First-principles data

## a-HfO2 (6.7 OH/nm²), (cyclopentadienyl)tris(dimethylamido)zirconium adsorbed on a full inhibitor layer of (dimethylamino)trimethylsilane (bound by SiMe3(NMe2) + H* → SiC3H9* + C2H7N; 2.5 per nm²), 1.19 nm² slab cell, gas phase at 10 Pa
transition-state theory on optB88-vdW//r²SCAN+rVV10 results
remark: not checked against measurements; one patch of a glass that a learned potential made; with estimated vibrations
log10 of the equilibrium fractional coverage by the intact molecule, ignoring reactions (250 °C): -5.5

## clean Cu(111), reaction Ru(acac)2(CO)2 → Ru(acac)(CO)2* + acac* (Ru(acac)2(CO)2 = bis(acetylacetonato)dicarbonylruthenium) at a full inhibitor layer of butanethiol (bound by BuSH → C4H9S* + ½ H2; 6.1 per nm²), 1.48 nm² supercell
optB88-vdW//r²SCAN+rVV10 results
remark: not checked against measurements; a surface atom is drawn up, over an unknown barrier; from a constrained structure, not a true saddle; its electronic state is in doubt
transition-state energy (relative to the separated reactants): 2.00 eV
activation barrier (from the adsorbed state): 2.63 eV
shift of the transition-state energy by the inhibitor (inhibited less uninhibited surface, each at its best site): 3.12 eV

## Mo(110), with half a layer of O in threefold hollows (2×1), reaction Ru(tmm)(CO)3 → Ru(tmm)(CO)2* + CO* (Ru(tmm)(CO)3 = tricarbonyl(trimethylenemethane)ruthenium) at a full inhibitor layer of (dimethylamino)trimethylsilane (bound by SiMe3(NMe2) → SiC3H9* + C2H6N*; 1.1 per nm²), less one molecule per cell,, 1.82 nm² cell
optB88-vdW//r²SCAN+rVV10 results
remark: not checked against measurements
transition-state energy (relative to the separated reactants): -0.65 eV
shift of the transition-state energy by the inhibitor (inhibited less uninhibited surface, each at its best site): -0.25 eV
reaction energy (from the separated reactants to the adsorbed products): -0.92 eV

## clean Ru(0001), reaction HfCl4 → HfCl3* + Cl* at a full inhibitor layer of butyltrihydroxysilane (bound by Si(nBu)(OH)3 → SiC4H11O3* + ½ H2; 5.1 per nm²), less one molecule per cell,, 1.57 nm² supercell
rev-vdW-DF2//r²SCAN+rVV10 results
remark: not checked against measurements; the reference layer relaxed to a lower form
reaction energy (from the separated reactants to the adsorbed products): -1.12 eV

## bare TiN(100), reaction C2H5* + H2 → C2H6 + H* at a full inhibitor layer of iodoethane (bound by EtI → C2H5* + I*; 1.7 per nm²), 1.78 nm² cell
r²SCAN+rVV10 results
remark: this method missed its lab check on layers' densities and losses
activation barrier (from the adsorbed state): 0.70 eV
transition-state energy (relative to the separated reactants): 0.41 eV
reaction energy (from the separated reactants to the adsorbed products): -0.59 eV
reaction energy (from the separated reactants to the separated products): -0.04 eV
desorption energy of the gaseous product: 0.55 eV

## hydrogen-terminated silicon (110) surface with one H atom on each topmost Si, tetrakis(ethylmethylamido)hafnium adsorbed, 1.25 nm² slab cell, gas phase at 10 Pa
transition-state theory on ωB97M-V//r²SCAN+rVV10 results
remark: not checked against measurements; crowded by its periodic images
log10 of the equilibrium fractional coverage by the intact molecule, ignoring reactions (250 °C): -7.5

## disordered RuO2/Ru(0001) with 3.8 OH nm⁻², a stand-in for ruthenium's native oxide, reaction Mo(NtBu)2(NMe2)2 → Mo(NtBu)2(NMe2)* + NMe2* (Mo(NtBu)2(NMe2)2 = bis(tert-butylimido)bis(dimethylamido)molybdenum), 1.57 nm² supercell
r²SCAN+rVV10 results
remark: not checked against measurements; a structure isn't fully relaxed; one patch of a glass that a learned potential made
reaction energy (from the separated reactants to the adsorbed products, with the surface annealed): -3.14 eV

## amorphous Si3N4 film surface with NH2 and NH site densities of 4.3 and 4.3 nm⁻², respectively, reaction [C8H17O3P]H* + Ru(EtCp)2 → [C8H17O3P]Ru(EtCp)* + EtCpH (Ru(EtCp)2 = bis(ethylcyclopentadienyl)ruthenium) at a full inhibitor layer of octylphosphonic acid (bound by OctPO3H2 + NH2* → PC8H18O3* + NH3; 4.3 per nm²), 1.16 nm² slab cell, gas phase at 10 Pa
transition-state theory on HSE06-D3(BJ)//r²SCAN+rVV10 results
remark: not checked against measurements; from a constrained structure, not a true saddle; its edge-sharing tetrahedra may be unusually reactive; one patch of a glass that a learned potential made; the final products' energy is unknown; the slab has a lower form; with estimated vibrations
log10 of the net rate per site in s⁻¹, ignoring competing reactions (150 °C): -89.9
log10 of the net rate per site in s⁻¹, ignoring competing reactions (250 °C): -73.0
log10 of the net rate per site in s⁻¹, ignoring competing reactions (350 °C): -61.5

## amorphous Al2O3 with 7.2 OH per nm², reaction [C6H5N]H* + InCp → [C6H5N]In* + CpH (InCp = (cyclopentadienyl)indium) at a full inhibitor layer of aniline (bound by aniline + OH* → C6H6N* + H2O; 4.5 per nm²), less one molecule per cell,, 1.11 nm² cell, gas at 10 Pa
transition-state theory on ωB97M-V//r²SCAN+rVV10 results
remark: not checked against measurements; one patch of a glass that a learned potential made; the slab has a lower form; with estimated vibrations
log10 of the net rate per site in s⁻¹, ignoring competing reactions (150 °C): -11.7
log10 of the net rate per site in s⁻¹, ignoring competing reactions (250 °C): -9.4
log10 of the net rate per site in s⁻¹, ignoring competing reactions (350 °C): -7.9

## bare W(110), reaction [C6H5N]H* + Hf(OiPr)4 → [C6H5N]Hf(OiPr)3* + iPrOH (Hf(OiPr)4 = tetraisopropoxohafnium) at a full inhibitor layer of aniline (bound by aniline → C6H6N* + ½ H2; 2.7 per nm²), 1.48 nm² cell, gas at 10 Pa
transition-state theory on rev-vdW-DF2//r²SCAN+rVV10 results
remark: not checked against measurements; an unconfirmed saddle; the separated products may be too high; with estimated vibrations
log10 of the net rate per site in s⁻¹, ignoring competing reactions (150 °C): -3.7
log10 of the net rate per site in s⁻¹, ignoring competing reactions (250 °C): -4.1
log10 of the net rate per site in s⁻¹, ignoring competing reactions (350 °C): -4.3

## a-SiO2 (4.1 Si-CH3/nm²), bis(cyclopentadienyl)ruthenium adsorbed, 1.45 nm² supercell
transition-state theory on r²SCAN+rVV10 results
remark: not checked against measurements; one patch of a glass that a learned potential made; the slab may have a lower form
Arrhenius activation energy of molecular desorption (250 °C): 0.43 eV
log10 of the prefactor of molecular desorption in s⁻¹ (250 °C): 16.2
log10 of the rate constant of molecular desorption in s⁻¹ (150 °C): 11.1
log10 of the rate constant of molecular desorption in s⁻¹ (250 °C): 12.1
log10 of the rate constant of molecular desorption in s⁻¹ (350 °C): 12.7

## bare Co(0001), reaction C2H5O* + H2 → EtOH + H* at a full inhibitor layer of ethanol (bound by EtOH → C2H5O* + ½ H2; 5.4 per nm²), 1.47 nm² cell
r²SCAN+rVV10 results
H-O distance at the transition state (a bond that the reaction forms): 1.29 Å
H-H distance at the transition state (a bond that the reaction breaks): 1.00 Å
O-Co distance at the transition state (a bond that the reaction breaks, shortest of 3): 2.08 Å
O-Co distance at the transition state (a bond that the reaction breaks, longest of 3): 2.96 Å
lower bound on the transition state's imaginary frequency: 976 cm-1
zero-point correction to the transition-state energy (relative to the separated reactants): 0.05 eV